ZrTiGe2O8 in Cm, neutral V_O defect (site 7 of 8), supercell of 36 atoms by HSE06 → theoretical widest gap near the Fermi level 3.154 eV, theoretical gap between filled and empty levels 3.154 eV
V7Sn in I4/mmm by vdW-DF3-opt1 (remark: doubtful: it includes the strain energy of another functional's geometry) → formation energy -0.02 eV/atom